First-principles data

When a Zn atom (bonded to 4 O; 3.97 Å from the defect) (the higher in coupling of 2 such) at an O vacancy holding one H (charge -1; as H on metal; the missing O was bonded to 2 Ga and 1 Zn; nearest metals Ga at 1.6 Å, Ga at 1.7 Å, Zn at 2.1 Å, Zn at 2.6 Å and Zn at 3.5 Å) in gallium zinc oxide (amorphous, 1 Ga per 2 Zn) is calculated with HSE06 on r2SCAN geometries (remark: such values missed their lab check; a learned potential made the glass; metals trap two of the electrons, and in HSE06 such forms are almost never as stable as charge +1), the QCC C_Q for Zn-67 is 30.8 MHz.
We ran LAK on r2SCAN geometries on a Zn atom (bonded to 4 O; 3.75 Å from the defect) at an O vacancy (charge +2; the missing O was bonded to 1 In and 3 Zn; nearest metals Zn at 1.8 Å, Zn at 2.4 Å, Zn at 2.5 Å, Zn at 2.9 Å and In at 3.2 Å) in amorphous In-Ga-Zn oxide (In:Ga:Zn = 5:1:6) (remark: such values missed their lab check; a learned potential made the glass) and found that its QCC C_Q for Zn-67 is 13.3 MHz.